formula; system; functional; remark; reaction threshold energy from thermochemistry at 0 K [eV]
the gas-phase ion-pair formation e⁻ + As(vinyl) → As⁻ + C2H3⁺ + e⁻; -; ωB97M-V//ωB97X-D3(BJ); not checked against measurements; 10.54
capture of a free electron by vapor-phase MoF3(NH2) with dissociation to MoF3⁻ + NH2; -; PBE0-D3(BJ)//ωB97X-D3(BJ); "not checked against measurements; a ground state's spin is unsure"; 1.67
polar dissociation of an isolated InH2(OH2) molecule to InH2⁻ and H2O⁺ by electron impact; -; CCSD(T)//ωB97X-D3(BJ); not checked against measurements; 11.47
the gas-phase ion-pair formation e⁻ + InCl3(py) → InCl3⁻ + pyridine⁺ + e⁻; py: pyridine; B2GP-PLYP-D3(BJ)//ωB97X-D3(BJ); not checked against measurements; 8.20